Computed values

HSE06 hybrid DFT predicts that H_i near the SiO₂/Si-strained Si₀.₅Ge₀.₅(001) interface (4.0 Å into the Si0.5Ge0.5 from interface 2, bonded to 2 Si at charge +1, bonded to 1 Si at charge -1) (remark: one site in one model; a metastable level; its depth differs with its charge; this method missed its lab check; includes rebonding) has a vertical transition level relative to the valence band maximum of Si₀.₅Ge₀.₅, q = 0 → +1 of 0.20 eV, an E_rel (q: 0 → +1, after the vertical transition) of 0.39 eV and a ΔQ (+1/0) of 8.5 amu^½ Å.